Computed values

| compound | space group | system | functional | remark | energy of formation [eV] |
|---|---|---|---|---|---|
| ordered W0.75Mo0.25 | P4/mmm, No. 123 | neutral Mo-on-W antisite defect (next to 4 Mo and 4 W), 32-atom simulation cell, W-rich chemical potentials | optB88-vdW | - | 0.02 |
| InNi5P | P4/mmm, No. 123 | neutral Ni monovacancy (12-fold site), pure-element reservoirs, 28-atom supercell | DFT (r2SCAN) | - | 0.52 |
| CoV3Hf2 | R-3m, No. 166 | neutral N interstitial, pure-element reservoirs, 24-atom supercell | DFT (PBEsol) | - | -1.30 |
| TiZr2Mg | P4/mmm, No. 123 | neutral H interstitial, pure-element reservoirs, 36-atom supercell | PET-OMat-S (machine-learned potential) | - | -0.68 |
| Bi2La7SbN2 | I4/mmm, No. 139 | neutral La monovacancy (site 1 of 3), pure-element reservoirs, 24-atom supercell | DFT-LDA | doubtful: it includes the strain energy of another functional's geometry | 1.01 |
| Fe2CoSnN | P4/mmm | neutral Co vacancy, 30-atom cell, from the pure elements | DFT (r2SCAN) | - | -0.47 |
| Ti3CrPt12 | P4/mmm | neutral Pt vacancy (site 3 of 5), 32-atom cell, from the pure elements | DFT (PBEsol) | - | 2.28 |
| Al3IrTi | Pm-3m, No. 221 | neutral H interstitial, pure-element reservoirs, 30-atom supercell | PET-OMat-S (machine-learned potential) | - | 0.81 |
| ZrHf2ScN4 | P2/m, No. 10 | neutral Zr monovacancy, pure-element reservoirs, 32-atom supercell | hybrid DFT (HSE06) | doubtful: it includes the strain energy of another functional's geometry | 2.72 |
| GaIn6Sb7 | P1, No. 1 | neutral Sb monovacancy (site 1 of 7), pure-element reservoirs, 28-atom supercell | TM | doubtful: it includes the strain energy of another functional's geometry | 2.31 |
| In4Ga2AlP7 | Cm | neutral In interstitial, 42-atom cell, from the pure elements | MS1 | doubtful: it includes the strain energy of another functional's geometry | 4.55 |
| MgRhPdGa | F-43m | neutral Pd vacancy, 32-atom cell, from the pure elements | optB88-vdW | doubtful: it includes the strain energy of another functional's geometry | 1.04 |
| ordered Zr0.75Ti0.25N | Cmmm, No. 65 | neutral Zr monovacancy (site 1 of 2), pure-element reservoirs, 32-atom supercell | hybrid DFT (HSE06) | doubtful: it includes the strain energy of another functional's geometry | 2.30 |
| SnAu4Mg2 | C2/m, No. 12 | neutral Sn monovacancy, pure-element reservoirs, 42-atom supercell | SOGGA | doubtful: it includes the strain energy of another functional's geometry | 1.19 |
| LiKSO4 | P63, No. 173 | neutral O monovacancy (2-fold site), pure-element reservoirs, 42-atom supercell | hybrid DFT (HSE06) | doubtful: it includes the strain energy of another functional's geometry | 3.25 |
| Sc2Mn3Fe | P63/mmc | neutral Mn-on-Fe antisite, 36-atom cell, from the pure elements | DFT (r2SCAN) | doubtful | -2.97 |
| Cu3K2CsSb2 | R-3m, No. 166 | neutral Cs monovacancy, pure-element reservoirs, 32-atom supercell | DFT (r2SCAN) | doubtful | 1.90 |
| Cr2NiS4 | Fd-3m, No. 227 | neutral S monovacancy, pure-element reservoirs, 28-atom supercell | SevenNet-0 (machine-learned potential) | - | 2.03 |
| Ga8P3As2Sb3 | P3m1, No. 156 | neutral Sb-on-P antisite defect (site 3 of 3), pure-element reservoirs, 48-atom supercell | PET-OMat-S (machine-learned potential) | - | 0.42 |
| Li2TeI6 | - | neutral Li monovacancy in a sheet, pure-element reservoirs, 63-atom supercell | hybrid DFT (HSE06) | doubtful: it includes the strain energy of another functional's geometry | 3.91 |
| Ru2Mo2CN | Pm, No. 6 | neutral Ru monovacancy (next to 1 C and 2 N), pure-element reservoirs, 36-atom supercell | r2SCAN+SOC | doubtful: it includes the strain energy of another functional's geometry | 1.11 |
| Zn3S2Te | R3m, No. 160 | neutral O interstitial, pure-element reservoirs, 24-atom supercell | DFT (r2SCAN) | - | -0.31 |
| Al3PdCa2 | R-3m, No. 166 | neutral Ca monovacancy, pure-element reservoirs, 24-atom supercell | optB88-vdW | - | 1.81 |
| Ca2TiO4 | Fddd | neutral Ca vacancy, 28-atom cell, from the pure elements | hybrid DFT (HSE06) | doubtful: it includes the strain energy of another functional's geometry | 10.56 |